Calculated properties

[r2SCAN] Sc2FeInC (P4/mmm): logarithmic derivative of the magnetic moment with respect to volume = 0.97, bulk modulus under hydrostatic loading = 110 GPa
[r2SCAN] Ag₂PtNi (P4mm): logarithmic derivative of the magnetic moment with respect to volume = 0.89, bulk modulus under hydrostatic loading = 148 GPa
[r2SCAN] Mn₃Cr₃P₂ (C2): logarithmic derivative of the magnetic moment with respect to volume = 1.32, bulk modulus under hydrostatic loading = 74.6 GPa
[r2SCAN] HfCo2Ni (P4/mmm): logarithmic derivative of the magnetic moment with respect to volume = 1.40, bulk modulus under hydrostatic loading = 173 GPa
[r2SCAN] ZnCa₂SrBa (P4/mmm): logarithmic derivative of the magnetic moment with respect to volume = 0.10, bulk modulus under hydrostatic loading = 17.2 GPa
[r2SCAN] Sn₂Sc₄N (I4/mmm): logarithmic derivative of the magnetic moment with respect to volume = 1.50, bulk modulus under hydrostatic loading = 88.9 GPa
[r2SCAN] AuCrTi₂ (P4/mmm): logarithmic derivative of the magnetic moment with respect to volume = 6.50, bulk modulus under hydrostatic loading = 138 GPa
[r2SCAN] Pd₄MnV (Pmmm): logarithmic derivative of the magnetic moment with respect to volume = 0.94, bulk modulus under hydrostatic loading = 161 GPa
[r2SCAN+rVV10] BiCuEu (P6₃/mmc): logarithmic derivative of the magnetic moment with respect to volume = 0.01, bulk modulus under hydrostatic loading = 46.9 GPa
[r2SCAN] Fe₁₇Y₂C₃ (R-3m): logarithmic derivative of the magnetic moment with respect to volume = 0.70, bulk modulus under hydrostatic loading = 152 GPa
[r2SCAN+U] SrCaCrP₂O₈ (P-1): logarithmic derivative of the magnetic moment with respect to volume = 0.37, bulk modulus under hydrostatic loading = 73.4 GPa
[r2SCAN+rVV10] VHfS₄ (C2/m): logarithmic derivative of the magnetic moment with respect to volume = 0.12, bulk modulus under hydrostatic loading = 31.2 GPa
[r2SCAN] Sr2ZnSi2 (C2/m): logarithmic derivative of the magnetic moment with respect to volume = 0.87, bulk modulus under hydrostatic loading = 46.8 GPa
[r2SCAN] V6AuSn (Amm2): logarithmic derivative of the magnetic moment with respect to volume = 2.48, bulk modulus under hydrostatic loading = 137 GPa
[r2SCAN] NiCo₂V (R-3m): logarithmic derivative of the magnetic moment with respect to volume = 3.80, bulk modulus under hydrostatic loading = 202 GPa
[r2SCAN] AuPd₁₄Mn (P4/mmm): logarithmic derivative of the magnetic moment with respect to volume = 0.75, bulk modulus under hydrostatic loading = 176 GPa